First-principles data

Formula & Case & Method & Net spin on all the Al atoms [electrons] & Net spin on all the Ca atoms [electrons] & Net spin on all the Ga atoms [electrons] & Net spin on all the O atoms [electrons] \\
\hline
corundum (Al$_2$O$_3$) & Ca-Ga pair (Ca$_\text{Al}$–Ga$_\text{Al}$), 0 charge state, S = 1/2, symmetry close to C1 & PBEsol on HSE06 geometries & -0.01 & 0.01 & 0.00 & 1.00 \\